Simulation summary

Crystal  Symmetry  Case  Theory  Vacuum work function [eV]
cubic Cr4TaHf(110) slab  F-43m  top layer HfTaCr2, then 2 Cr  DFT-r2SCAN  4.1
PbTe3  P4/mmm  (001) surface, ending in 2 Te over PbTe  r²SCAN+rVV10  5.3